DFT results

| formula | space group | method | result |
|---|---|---|---|
| C7H5KO5S | P-1 | r2SCAN+rVV10 shifted to the HSE06 gap | lowest photon energy with direct absorption coefficient α_dir ≥ 1 μm⁻¹ 4.70 eV; calculated absorption onset energy minus bandgap 0.07 eV; lowest photon energy with direct absorption coefficient α_dir ≥ 10 μm⁻¹ 4.71 eV; α at 589 nm (direct transitions only) 0.00 per μm; ideal solar cell efficiency for a 0.5 μm thick absorber with direct absorption only 0.0 % |
| (NH4)2TcCl6 | Fm-3m | r2SCAN+rVV10 shifted to the HSE06 gap | lowest photon energy with direct absorption coefficient α_dir ≥ 10 μm⁻¹ 3.50 eV; α at 589 nm (direct transitions only) 0.00 per μm; ideal solar cell efficiency for a 0.5 μm thick absorber with direct absorption only 1.1 % |
| Au4Ag4Ba3 | No. 71 | r2SCAN meta-GGA | σ_abs/V for a small spherical nanoparticle in water at λ = 400–700 nm 32 μm²/μm³; σ_abs/V for a small spherical nanoparticle in water at λ = 700–1350 nm 7.3 μm²/μm³ |
| Hg4Rb3F12 | No. 204 | r2SCAN meta-GGA | ΔE_f -2.00 eV atom⁻¹ |
| WO5P | No. 19 | HSE06 hybrid DFT | largest unsigned sphere-projected magnetic moment among tungsten sites 0.38 μB |
| TiInNiS3 | No. 11 | r2SCAN meta-GGA | bulk modulus B 36 GPa |
| C17H16ClN2O2P | No. 2 | r2SCAN+rVV10 | energy separation ΔE to the next valence band 0.15 eV |
| Pt4TaLa2Ge3 | No. 115 | r2SCAN meta-GGA | density of electronic states at ε_F 0.70 per eV per atom |
| AuIrLa2 | No. 166 | r2SCAN meta-GGA | ΔE_f -0.86 eV atom⁻¹ |
| Pd7MgSb2As2 | No. 139 | r2SCAN meta-GGA | mean Mg Bader volume 5.4 Å3; mean Pd Bader volume 19.0 Å3; mean Sb Bader volume 24.6 Å3; mean As Bader volume 20.6 Å3 |
| Ni2CdF6 | No. 136 | r2SCAN+U | principal component of the electric field gradient at the cadmium site 5.15 ×10²¹ V/m²; asymmetry parameter of the electric field gradient at Cd 0.06; principal component of the electric field gradient at the nickel site -0.72 ×10²¹ V/m²; asymmetry parameter of the electric field gradient at Ni 0.32; Ni quadrupolar coupling magnitude 2.83 MHz; highest Ni NQR frequency 1.44 MHz |
| W2ZnLa2Ba2O12 | No. 148 | r2SCAN meta-GGA | La quadrupolar coupling magnitude 3.64 MHz; highest La NQR frequency 0.781 MHz; principal component of the electric field gradient at the zinc site 2.85 ×10²¹ V/m²; asymmetry parameter of the electric field gradient at Zn 0.00; Zn quadrupolar coupling magnitude 8.41 MHz; highest Zn NQR frequency 2.52 MHz |